{"formula": "Ra2GdAg5S6", "sg": "C2/m", "xc": "r²SCAN shifted to the HSE06 gap", "zero-frequency electronic refractive index": 2.50, "ε∞": 6.23, "refractive index at 589 nm": 2.69, "optical anisotropy Δn in the long-wavelength limit": 0.077, "refractive-index anisotropy at 589 nm": 0.081, "photon energy hν at the 1 per micron onset of direct absorption [eV]": 2.55}
{"formula": "TiCoPt2", "sg": "I4/mmm", "xc": "DFT-r2SCAN", "ρλ along the worst axis [×10⁻¹⁶ Ω m²]": 17.2, "current spin polarization [%]": 11}
{"formula": "HgCr2Se3S", "sg": "Imm2", "xc": "r²SCAN + spin-orbit coupling", "MCA constant [MJ/m³]": 0.012, "magnetic anisotropy energy (MAE) [meV per magnetic atom]": 0.0059, "total spin magnetisation (μ₀M_spin) [T]": 0.46}
{"formula": "Na2Mn3Br6Cl2", "sg": "R-3m", "xc": "DFT-HSE06", "largest magnitude of the magnetisation integrated over one Mn-centred atomic sphere [μ_B]": 4.53}